DFT results

r2SCAN gives the Ru-Ru pair (Ru on Cu's site) in Cu [Fm-3m] (108-site supercell) (remark: not checked against measurements; the interaction reaches far, so further shells and periodic images may matter; only an order of magnitude, with no vibrational entropy) a log₁₀ K$_{pair}$ at 100 °C (dilute-limit equilibrium ratio of pair concentration to the product of isolated-solute concentrations, all per host atom) of 5.0 and a log₁₀ K$_{pair}$ at 400 °C (dilute-limit equilibrium ratio of pair concentration to the product of isolated-solute concentrations, all per host atom) of 3.1. RPBE on rescaled r2SCAN geometries gives the substitutional-interstitial Mn-O pair (Mn on the Al site) in cubic aluminum [Fm$\bar{3}$m] (108-site supercell) (remark: not checked against measurements; takes r2SCAN's k-mesh correction, which is too large for this functional; may not be converged with the k-mesh; only an order of magnitude, with no vibrational entropy) a log₁₀ K$_{pair}$ at 100 °C (dilute-limit equilibrium ratio of pair concentration to the product of isolated-solute concentrations, all per host atom) of 1.8 and a log₁₀ K$_{pair}$ at 400 °C (dilute-limit equilibrium ratio of pair concentration to the product of isolated-solute concentrations, all per host atom) of 1.5.